First-principles data

## As2 Ba1 O8 V1 [C2/m], (100) facet, 4.1-Å-thick slab
vdW-DF2 results
net magnetic moment: 0.03 μB per atom

## Bi2 Cs1 Mg4 Sb1 [P4/mmm]
B3LYP results
calculated widest gap near the Fermi level: 1.843 eV
calculated gap between filled and empty levels: 1.843 eV

## TaNb2C3 [P4/nmm]
r2SCAN+SOC results
volume: 11.2 Å³ per atom

## Al1 Pt7 [Fm-3m], neutral vacancy on the Pt sublattice (next to 2 Al and 10 Pt), supercell of 32 atoms, under aluminum-rich conditions
r2SCAN meta-GGA results
formation energy: 0.52 eV

## O6 Pt2 Sn1 [C2/m]
GGA-PBEsol results
remark: doubtful
hole mass (harmonic mean over directions): 2.132 m_e

## Al1 B1 Hg1 O6 Sn1 [R3]
RPA@r2SCAN results
formation energy: -1.93 eV per atom

## Bi1 Nb1 O4 [I41/a], (001) facet, 8.4-Å-thick slab
GGA-PBEsol results
electron affinity: 4.30 eV

## Ag2 B2 S1 Se3 [C2], (100) facet, 13.5-Å-thick slab
HSE06 hybrid DFT results
calculated smallest direct gap: 2.739 eV